| compound | functional | remark | q_Bader(ads) [e] | change in work function due to adsorption of one adsorbate per 1.02 nm² [eV] | ω_max of the adsorbate (harmonic) [cm^-1] |
|---|---|---|---|---|---|
| CH3CH(CH3)C(CH3)CH3 adsorbed on Ru(0001) | rev-vdW-DF2 | some starts fell apart, so it may be short-lived | -0.18 | -1.04 | 3024 |